Formula & Symmetry & System & Method & Result \\
\hline
GaP & F-43m & in tension along [110], other stresses relaxed & r2SCAN & minimum Ga–P distance at maximum stress among atoms that are neighbors in the unstrained crystal 2.34 Å; longest Ga-P distance at maximum stress among pairs that are neighbours in the undeformed lattice 2.64 Å \\
AsGa & F4̄3m & ordered P-for-As substitution (1 per 4 As sites), electrically neutral P4̄3m cell of Ga₄As₃P, tensile test along [111], fully relaxed apart from the imposed strain & r2SCAN & minimum Ga–P distance at maximum stress among atoms that are neighbors in the unstrained crystal 2.4 Å; longest Ga-P distance at maximum stress among pairs that are neighbours in the undeformed lattice 2.76 Å; minimum Ga–As distance at maximum stress among atoms that are neighbors in the unstrained crystal 2.46 Å; longest Ga-As distance at maximum stress among pairs that are neighbours in the undeformed lattice 2.79 Å \\